DFT results

Within r2SCAN shifted to the HSE06 gap, orthorhombic ordered K₂ZnSn₀.₅Ge₀.₅ (Amm2) is found to have a refractive index at long wavelengths of 3.05, an electronic permittivity of 9.30, a refractive index at 589 nm of 4.45, a birefringence at long wavelengths of 0.609, a birefringence at 589 nm of 1.515 and an onset of direct absorption at 1 per μm of 1.05 eV.
Within r²SCAN, tetragonal BaAg₄Al₄ (P4₂/nmc) is found to have a resistivity times mean free path along worst axis of 30.7 ×10⁻¹⁶ Ω m².
Within r²SCAN, trigonal Cs₃K₂ScF₉ (P-3m1) is found to have an energy of formation of -3.14 eV per atom.
rhombohedral AgGa (R-3m) was studied in r²SCAN, where its colour CIELAB (L*) equals 91, its colour CIELAB (a*) equals 1, its colour CIELAB (b*) equals 1 and its colour CIELAB (C*) equals 1.
Within r²SCAN, the 119Sn Mössbauer spectrum of BaNi2SnSb (P4/nmm) is found to have an isomer shift against CaSnO3 or SnO2 (Sn) of 1.87 mm/s, a quadrupole splitting (Sn) of 1.19 mm/s, a field gradient Vzz (Sn) of -14.4 ×10²¹ V/m² and a field gradient's asymmetry (Sn) of 0.00.
orthorhombic Rh₄IrZn (Pmmm) was studied in r²SCAN, where its nearest neighbours (Rh–Rh) equals 2.63 Å, its nearest neighbours (Rh–Zn) equals 2.67 Å and its nearest neighbours (Rh–Ir) equals 2.69 Å.
Within r²SCAN, Sc3Ni2Ir (P-3m1) is found to have a mean Bader basin volume (Sc) of 10.4 Å³, a mean Bader basin volume (Ni) of 19.1 Å³ and a mean Bader basin volume (Ir) of 26.8 Å³.
Within r²SCAN, BaFe2GeN2 (P21/m) is found to have a mean Bader basin volume (Ba) of 27.0 Å³, a mean Bader basin volume (Fe) of 11.5 Å³, a mean Bader basin volume (Ge) of 27.3 Å³ and a mean Bader basin volume (N) of 16.8 Å³.
cubic Gd₃Ni₆Ga₂ (Im-3m) was studied in r²SCAN, where its electrons per atom (filled shells, Gd 5d) equals 2.3, its band centre from the Fermi level (filled shells, Gd 5d) equals -2.54 eV, its electrons per atom (filled shells, Gd 4f) equals 7.1, its band centre from the Fermi level (filled shells, Gd 4f) equals -5.02 eV, its electrons per atom (filled shells, Ni 3d) equals 8.9 and its band centre from the Fermi level (filled shells, Ni 3d) equals -1.98 eV.
PdAu4In (C2/m) was studied in r²SCAN, where its mean Bader charge (Pd) equals -0.06 e, its mean Bader charge (Au) equals -0.22 e and its mean Bader charge (In) equals 0.95 e.
Within r²SCAN, tetragonal SrPd₉Ge₂ (I4₁/amd) is found to have a reflectance (450 nm) of 58 %, a reflectance (550 nm) of 58 %, a reflectance (633 nm) of 60 % and a reflectance (650 nm) of 60 %.
Y8NTe3S3 (R-3m) was studied in r2SCAN+rVV10, where its mean Bader basin volume (Y) equals 18.3 Å³, its mean Bader basin volume (N) equals 18.2 Å³, its mean Bader basin volume (Te) equals 40.9 Å³ and its mean Bader basin volume (S) equals 29.6 Å³.
tetragonal Rb₂MnI₅ (I4mm) was studied in r2SCAN+U+rVV10, where its magnetisation equals 0.13 T.
orthorhombic Zr₃GeO (Cmcm) was studied in r²SCAN, where its permittivity at 633 nm (ε1) equals 4.0 and its permittivity at 633 nm (ε2) equals 19.
Within r2SCAN+U+rVV10, rhombohedral Rb₂KMn₃Br₉ (R-3m) is found to have a field gradient Vzz (Rb) of 0.93 ×10²¹ V/m², a field gradient's asymmetry (Rb) of 0.00, a quadrupole coupling size (Rb) of 3.02 MHz, a highest NQR line (Rb) of 1.51 MHz, a field gradient Vzz (K) of 0.35 ×10²¹ V/m² and a field gradient's asymmetry (K) of 0.00.
Within r2SCAN+U+rVV10 shifted to the HSE06 gap, rhombohedral Na₃MnIn₃Br₈ (R-3m) is found to have an onset of direct absorption at 1 per μm of 3.71 eV, a computed onset above band gap of 0.86 eV, an onset of direct absorption at 10 per μm of 3.77 eV, a direct absorption at 589 nm of 0.00 per μm and an efficiency of an ideal solar cell 0.5 μm thick by direct absorption of 0.4 %.
Within r2SCAN+U+rVV10, orthorhombic Tl₅MnCl₈ (Cmmm) is found to have an energy of formation of -1.13 eV per atom.
Sc3Pd2Ga3 (P-62m) was studied in r²SCAN, where its quadrupole coupling size (Pd) equals 165 MHz, its highest NQR line (Pd) equals 49.4 MHz, its field gradient Vzz (Ga) equals -6.69 ×10²¹ V/m², its field gradient's asymmetry (Ga) equals 0.37, its quadrupole coupling size (Ga) equals 27.6 MHz and its highest NQR line (Ga) equals 14.1 MHz.
Within r²SCAN, tetragonal ordered Hf₀.₅Ti₀.₅Au₂ (P4/mmm) is found to have a colour CIELAB (L*) of 76, a colour CIELAB (a*) of -2, a colour CIELAB (b*) of 2 and a colour CIELAB (C*) of 3.
Within r2SCAN+rVV10, triclinic SrSb₆S₈I₄ (P-1) is found to have a volume of 30.4 Å³ per atom.
Within r²SCAN, FrTl(SeO4)2 (R-3) is found to have a mean Bader basin volume (Fr) of 42.0 Å³, a mean Bader basin volume (Tl) of 15.3 Å³, a mean Bader basin volume (Se) of 8.6 Å³ and a mean Bader basin volume (O) of 17.0 Å³.
Within r²SCAN, tetragonal Sc₂Mn₃RhSi₄ (P-4m2) is found to have a mean Bader basin volume (Sc) of 11.2 Å³, a mean Bader basin volume (Mn) of 12.6 Å³, a mean Bader basin volume (Rh) of 19.4 Å³ and a mean Bader basin volume (Si) of 17.5 Å³.
trigonal K₃U₂NpO₉ (P-3m1) was studied in r²SCAN, where its electron density of states mass equals 11 m_e, its effective density of conduction states at 300 K equals 8.6e+20 per cm³, its distance to the next conduction band of its spin equals 0.11 eV, its hole density of states mass equals 33 m_e, its effective density of valence states at 300 K equals 4.7e+21 per cm³ and its distance to the next valence band of its spin equals 0.00 eV.
rhombohedral ordered Mg₀.₂Cd₀.₈Te (R3m) was studied in r2SCAN+rVV10, where its hole mass (in the ab plane) equals 0.63 m_e and its hole mass (along c) equals 4.3 m_e.
monoclinic ScZr₆Fe₂ (C2/m) was studied in r²SCAN, where its plasma frequency equals 2.54 eV, its rms Fermi velocity equals 2.47 ×10⁵ m/s, its resistivity times mean free path equals 20.4 ×10⁻¹⁶ Ω m², its lowest plasma frequency equals 1.65 eV, its highest plasma frequency equals 3.36 eV and its resistivity times mean free path along best axis equals 12.4 ×10⁻¹⁶ Ω m².
rhombohedral YNb₂Co₉ (R-3m) was studied in r²SCAN, where its site moments (Y) equals -0.22 μB and its site moments (Nb) equals 0.05 μB.
tetragonal Cr₂Ga (I4/mmm) was studied in r²SCAN, where its nearest neighbours (Cr–Cr) equals 2.55 Å and its nearest neighbours (Cr–Ga) equals 2.63 Å.
Within r2SCAN+rVV10 shifted to the HSE06 gap, rhombohedral Sc₂CF₂ (R-3m) is found to have a refractive index at long wavelengths of 2.50, an electronic permittivity of 6.23, a refractive index at 589 nm of 3.03, a birefringence at long wavelengths of 0.367, a birefringence at 589 nm of 0.902 and an onset of direct absorption at 1 per μm of 2.33 eV.
trigonal KPbNpCl₆ (P-31c) was studied in r2SCAN+rVV10, where its energy above hull equals 83 meV/atom, its cohesive energy equals 3.93 eV/atom, its density equals 3.92 g/cm³ and its formation energy with spin-orbit coupling equals -1.995 eV/atom.
Within HSE, cubic Y₃Ag₃Bi₄ (I-43d) is found to have a computed band gap of 0.86 eV.
BaSiO3 (R-3m) was studied in HSE, where its computed band gap equals 5.32 eV.
CaSnTeO6 (P-31c) was studied in r²SCAN, where its bulk modulus equals 107 GPa.